{"formula": "Ta₈Ru₃Zn", "sg": "P4/mmm, tetragonal", "xc": "LDA", "electronic DOS in a window of about ±0.4 eV centered on the Fermi energy [states/eV per atom]": 0.764}
{"formula": "CrPt₂Ni", "sg": "I4̄m2, tetragonal", "xc": "PBEsol", "electronic DOS in a window of about ±0.4 eV centered on the Fermi energy [states/eV per atom]": 1.199, "maximum local spin moment [μB]": 2.215}
{"formula": "Hf9Ni11", "sg": "I4/m", "case": "at 6 GPa", "xc": "HSE06", "electronic DOS in a window of about ±0.4 eV centered on the Fermi energy [states/eV per atom]": 0.420}
{"formula": "La₆Bi₃PTe₂", "sg": "C2/m, monoclinic", "case": "on the lattice of La6Bi3PSe2", "xc": "PBEsol", "electronic DOS in a window of about ±0.4 eV centered on the Fermi energy [states/eV per atom]": 0.365}
{"formula": "USb₂", "sg": "P4/nmm, tetragonal", "case": "+0.5% uniaxial strain along [100]", "xc": "WC", "electronic DOS in a window of about ±0.4 eV centered on the Fermi energy [states/eV per atom]": 2.161, "maximum local spin moment [μB]": 1.782, "measured": "unstrained USb2 (ZrSiS type, P4/nmm): ordered moment = 1.9 μB (for U)"}
{"formula": "ζ-Mn2N", "sg": "Pbcn", "xc": "HSE03", "remark": "doubtful: it relaxed to a cell whose proportions differ from the given one's by over 8%", "electronic DOS in a window of about ±0.4 eV centered on the Fermi energy [states/eV per atom]": 0.152, "DOS spin polarization near EF [%]": -62.96, "maximum local spin moment [μB]": 4.118, "measured": "ordered moment = 1.6 μB (orthorhombic, for Mn, 120 K)"}
{"formula": "YZr₃N₄", "sg": "P6₃/mmc, hexagonal", "xc": "r²SCAN+SOC", "electronic DOS in a window of about ±0.4 eV centered on the Fermi energy [states/eV per atom]": 0.295}
{"formula": "In₃Al₄P₄Bi₃", "sg": "R3m, rhombohedral", "case": "on the lattice of In3Al4P4Sb3", "xc": "LDA", "electronic DOS in a window of about ±0.4 eV centered on the Fermi energy [states/eV per atom]": 0.232}
{"formula": "CaBiF₆", "sg": "P3, trigonal", "xc": "r2SCAN", "remark": "doubtful: the average over energy may be far from the value at the Fermi level itself, and can even change the other way", "electronic DOS in a window of about ±0.4 eV centered on the Fermi energy [states/eV per atom]": 0.209}
{"formula": "alpha-Ta5Si3", "sg": "I4/mcm", "xc": "HSE06", "electronic DOS in a window of about ±0.4 eV centered on the Fermi energy [states/eV per atom]": 0.363}
{"formula": "Au₃Zn₈", "sg": "C2/m, monoclinic", "xc": "HSE06", "electronic DOS in a window of about ±0.4 eV centered on the Fermi energy [states/eV per atom]": 0.181}
{"formula": "Co₈TiMn₃Ga₄", "sg": "Pm3̄m, cubic", "xc": "PBEsol", "electronic DOS in a window of about ±0.4 eV centered on the Fermi energy [states/eV per atom]": 0.592, "DOS spin polarization near EF [%]": 61.04, "Voigt–Reuss–Hill shear modulus [GPa]": 88.00, "aggregate Young's modulus Y (VRH) [GPa]": 232.2, "c11 [GPa]": 265.8, "c12 [GPa]": 188.7}
{"formula": "CoPt2Ni8", "sg": "C2/m", "xc": "r2SCAN", "electronic DOS in a window of about ±0.4 eV centered on the Fermi energy [states/eV per atom]": 1.058, "DOS spin polarization near EF [%]": -70.44, "maximum local spin moment [μB]": 2.099}
{"formula": "MoSn₄", "sg": "I4̄2m, tetragonal", "xc": "r2SCAN", "electronic DOS in a window of about ±0.4 eV centered on the Fermi energy [states/eV per atom]": 0.549}
{"formula": "Pd₄In₃", "sg": "R3̄, rhombohedral", "case": "+1.5% uniaxial strain along [1-100]", "xc": "HSE06", "electronic DOS in a window of about ±0.4 eV centered on the Fermi energy [states/eV per atom]": 0.291, "elastic strain energy [meV per atom]": 0.771, "uniaxial stress (tension positive) [GPa]": 1.065}
{"formula": "La6GdSe8", "sg": "Fm-3m", "case": "-2.4% biaxial strain in the (001) plane", "xc": "r2SCAN", "electronic DOS in a window of about ±0.4 eV centered on the Fermi energy [states/eV per atom]": 0.527, "DOS spin polarization near EF [%]": -3.51, "maximum local spin moment [μB]": 7.102, "elastic strain energy [meV per atom]": 18.64, "mean in-plane stress (negative in compression) [GPa]": -4.486}
{"formula": "ZrMoSi₂C₄", "sg": "P3m1, trigonal", "case": "P3m1 order with 30% unlike pairs", "xc": "r²SCAN+D3(BJ)-ATM", "remark": "doubtful: the average over energy may be far from the value at the Fermi level itself, and can even change the other way", "electronic DOS in a window of about ±0.4 eV centered on the Fermi energy [states/eV per atom]": 0.323}
{"formula": "Lu₄Sb₂BiAs", "sg": "R3m, rhombohedral", "case": "R3m order with 30% unlike pairs", "xc": "PBEsol", "electronic DOS in a window of about ±0.4 eV centered on the Fermi energy [states/eV per atom]": 0.183, "ΔE relative to the R3̄m ordered structure (40% unlike pairs) [meV per atom]": 0.572}
{"formula": "VMo₂O₈", "sg": "P3̄m1, trigonal", "xc": "rev-vdW-DF2", "electronic DOS in a window of about ±0.4 eV centered on the Fermi energy [states/eV per atom]": 0.283, "DOS spin polarization near EF [%]": 73.57, "maximum local spin moment [μB]": 0.812}
{"formula": "Al₂TaC₂", "sg": "C2/c, monoclinic", "xc": "HSE06", "electronic DOS in a window of about ±0.4 eV centered on the Fermi energy [states/eV per atom]": 0.214}
{"formula": "Pd₈CuAuIn₆", "sg": "I4/mmm, tetragonal", "xc": "PBEsol", "electronic DOS in a window of about ±0.4 eV centered on the Fermi energy [states/eV per atom]": 0.349}
{"formula": "Sc3CoAg2", "sg": "Cmmm", "case": "+2.4% biaxial strain in the (001) plane, other dimensions held", "xc": "HSE06", "electronic DOS in a window of about ±0.4 eV centered on the Fermi energy [states/eV per atom]": 0.576, "elastic strain energy [meV per atom]": 13.71, "mean in-plane stress (negative in compression) [GPa]": 4.654}
{"formula": "TaMo3Se8", "sg": "P-6m2", "case": "+1.6% biaxial strain in the (0001) plane, other dimensions held", "xc": "r²SCAN+D3(BJ)", "electronic DOS in a window of about ±0.4 eV centered on the Fermi energy [states/eV per atom]": 0.193, "elastic strain energy [meV per atom]": 7.152, "mean in-plane stress (negative in compression) [GPa]": 3.478}
{"formula": "La₆HfSc₂", "sg": "C2/m, monoclinic", "case": "C2/m order with 33% unlike pairs", "xc": "PBEsol", "electronic DOS in a window of about ±0.4 eV centered on the Fermi energy [states/eV per atom]": 1.487, "total-energy difference E − E(ordered Immm) [meV per atom]": -1.659}